DFT results

1. amorphous InGaZnO4, Ga atom (with a share of the trapped electrons; neighbours O at 1.84, 1.84 and 1.94 Å; nearest metal Ga at 2.60 Å; 2.92 Å from the defect) at an O vacancy holding one H (charge -1; as H on metal; the missing O was bonded to 1 In, 1 Ga and 1 Zn; nearest metals Zn at 2.0 Å, In at 2.1 Å, Ga at 2.2 Å, Ga at 2.6 Å and Ga at 2.9 Å): HSE06 ΔSCF on r²SCAN geometries (remark: not checked against measurements; a learned potential made the glass; it may ionize in a larger cell; metals trap two of the electrons, and in HSE06 such forms are almost never as stable as charge +1; without the cell's charged background, about 0.2 eV higher per unit of positive charge) Ga 2p XPS binding energy shift vs. the mean over Ga atoms in the defect-free film -0.72 eV